DFT results

Within r2SCAN+rVV10, the Rb2S(111)/orthorhombic BaTiO3(100) interface is found to have a work of separation W_sep of 0.83 J/m2, a shortest interfacial contact distance of 2.37 Å and a potential step due to the interface dipole of -2.51 eV.
Within r2SCAN with HSE06 band edges, Ni2Si on Si(001), with segregated Be (remark: this method failed its lab check) is found to have a φ_Bn of 0.58 eV and a φ_Bp of 0.54 eV.
Within DFT-HSE06, Cl_i at the Mo(110)/4H-SiC(0001) interface (impurity sheet density 1.22×10¹⁴ cm⁻²) (remark: another sort of site lies lower; the contact is strongly strained; an idealized interface; the same calculation in r2SCAN failed its lab check on Si and Ge) is found to have an energy change on moving from the main interface site to an interstitial site in the interface of -0.02 eV, a relative energy E_rel on a lattice site in the 1st atomic plane of Mo (main interface site taken as zero) of -1.04 eV and an E_rel of an interstitial in bulk Mo vs. the main interface site of 4.97 eV.
CuPd(110) in contact with paratellurite-structured TeO2(101) was studied in r2SCAN+rVV10, where its film–substrate separation equals 1.83 Å.
AuAl2/InGaP2(001) was studied in r2SCAN with HSE06 band edges (remark: this method failed a lab check: a barrier's change between two contacts on one III–V crystal; this method failed a lab check: a barrier's change between two nitrides or other such compounds on Si or Ge), where its φ_Bn equals 0.79 eV and its φ_Bp equals 0.95 eV.
the In0.9375Ga0.0625As/AlAs0.1875Sb0.8125 interface grown on InAs(001) was studied in HSE06 + spin-orbit coupling, where its conduction band lineup (AlAs0.1875Sb0.8125 measured from In0.9375Ga0.0625As) equals 1.295 eV, its valence band lineup (In0.9375Ga0.0625As measured from AlAs0.1875Sb0.8125) equals -0.100 eV, its calculated band gap E_g of In0.9375Ga0.0625As equals 0.277 eV and its calculated band gap E_g of AlAs0.1875Sb0.8125 equals 1.472 eV.
Within r2SCAN+rVV10, the Ge(110)/AlF3(10-14) interface is found to have a work of separation W_sep of 0.51 J/m2, a shortest interfacial contact distance of 2.10 Å and a potential step due to the interface dipole of -1.69 eV.
Re(0001) in contact with zircon-structured ZrSiO4(101) was studied in r2SCAN+rVV10 (remark: this method failed a lab check: a work of adhesion's change between two substrates), where its work of separation W_sep equals 1.25 J/m2, its W_adh (upper limit 2 × metal surface energy) equals 1.25 J/m2 and its contact angle equals 128 °.
Within HSE06 + spin-orbit coupling, the InAs/Al0.8125Ga0.1875As0.125Sb0.875 interface grown on InP0.6875Sb0.3125(001) is found to have a conduction band lineup (Al0.8125Ga0.1875As0.125Sb0.875 measured from InAs) of 1.372 eV, a valence band lineup (InAs measured from Al0.8125Ga0.1875As0.125Sb0.875) of -0.216 eV, a calculated band gap E_g of InAs of 0.300 eV and a calculated band gap E_g of Al0.8125Ga0.1875As0.125Sb0.875 of 1.455 eV.
Within r2SCAN+rVV10, ML MoSSe (S side down) supported on NbS2 is found to have an unrelaxed work of separation W_sep of 0.324 J/m2, a vertical separation d_z at the interface of 3.191 Å, a WF of the contact of 6.299 eV and a vacuum level (VL) shift due to the added sheet of -1.095 eV.
Within r2SCAN+rVV10, the Pb3O4(100)/HfS3(001) interface is found to have a work of separation W_sep of 0.31 J/m2, a shortest interfacial contact distance of 3.06 Å and a potential step due to the interface dipole of 0.15 eV.
Within r2SCAN+rVV10, the NbAu2(10-11)/ZnGeN2(120) interface (remark: this method failed a lab check: work of separation) is found to have a work of separation W_sep of 2.44 J/m2.
the ZnSe(110)/AlAs(110) heterojunction was studied in r2SCAN+rVV10 with dielectric-dependent hybrid r2SCAN band edges, where its valence band lineup (ZnSe measured from AlAs) equals -0.65 eV. Measurements on the interface of AlAs with ZnSe find a valence band offset of 0.2 eV (in size, (001) face, Se-rich interface).
the Al0.125Ga0.875N/Al0.5625Ga0.4375N interface grown on GaN(10−10) was studied in HSE06 + spin-orbit coupling (remark: this method failed a lab check: barrier for holes), where its valence band lineup (Al0.125Ga0.875N measured from Al0.5625Ga0.4375N) equals 0.267 eV.
Within r2SCAN+rVV10 with HSE06 band edges, the AlInP2(100) [zincblende (110)]/Ba4As2O(001) heterojunction is found to have a valence band lineup (AlInP2 measured from Ba4As2O) of -0.48 eV and a conduction band lineup (AlInP2 measured from Ba4As2O) of 0.57 eV.
Within a dielectric-dependent hybrid + spin-orbit coupling, the β-Al1.25In0.25Ga0.5O3/β-Al0.5In0.25Ga1.25O3 interface grown on β-Al0.75Ga1.25O3(001) (remark: this method failed a lab check: barrier for holes) is found to have a valence band lineup (β-Al1.25In0.25Ga0.5O3 measured from β-Al0.5In0.25Ga1.25O3) of -0.263 eV.
the Ca4Sb2O(001)/MgGeP2(110) interface was studied in r2SCAN+rVV10, where its work of separation W_sep equals 0.65 J/m2, its shortest interfacial contact distance equals 2.58 Å and its potential step due to the interface dipole equals -0.99 eV.
the NbAs2(001)/rhombohedral BaTiO3(11-20) interface was studied in r2SCAN+rVV10 (remark: this method failed a lab check: work of separation), where its work of separation W_sep equals 1.67 J/m2.
Within r2SCAN+rVV10 with HSE06 band edges, the FeCo(110)/orthorhombic SrZrO3(001) interface (remark: this method failed a lab check: a barrier's change between two metals on one substrate) is found to have a φ_Bn of 0.94 eV and a φ_Bp of 4.37 eV.
Within HSE06 + spin-orbit coupling, the In0.625Al0.25Ga0.125P/In0.375Al0.625As0.5P0.5 interface grown on InP(001) is found to have a conduction band lineup (In0.375Al0.625As0.5P0.5 measured from In0.625Al0.25Ga0.125P) of 0.073 eV, a valence band lineup (In0.625Al0.25Ga0.125P measured from In0.375Al0.625As0.5P0.5) of -0.035 eV, a calculated band gap E_g of In0.625Al0.25Ga0.125P of 1.729 eV and a calculated band gap E_g of In0.375Al0.625As0.5P0.5 of 1.767 eV.
an a-B0.7Al0.3O1.5/Si gate stack was studied in r2SCAN with hybrid band edges (remark: a learned potential made the glass; this method failed its lab check), where its conduction-band offset ΔE_c (B0.7Al0.3O1.5 relative to Si) equals 2.557 eV and its valence-band offset ΔE_v (hole barrier) equals 5.57 eV.
Within dielectric-dependent PBE0, an a-Ti0.8Ca0.2O1.8/GaN gate stack (remark: a learned potential made the glass) is found to have a calculated E_g,ins of 4.923 eV.
the Y2SiO5(11-1)/Rh(111) interface was studied in r2SCAN+rVV10 (remark: this method missed its lab check), where its film's static dielectric constant along the surface normal equals 11.5.
Mo/AlGaN2(0001) was studied in r2SCAN with HSE06 band edges (remark: this method failed its lab check), where its φ_Bn equals 1.55 eV and its φ_Bp equals 2.63 eV.